DFT results

fcc Ti; PBE; bulk modulus B: 109 GPa; vs lab value: Ti (α, P63/mmc): bulk modulus = 108.4 GPa
SnSi5C4Ge2 (P3m1); PET-OMat-S (machine-learned potential); bulk modulus B: 121 GPa
Cs2AuAlI6 (P4/mmm); MACE-MPA-0 (machine-learned potential); bulk modulus B: 18 GPa
Zr2N2O (I4/mmm); r2SCAN; bulk modulus B: 157 GPa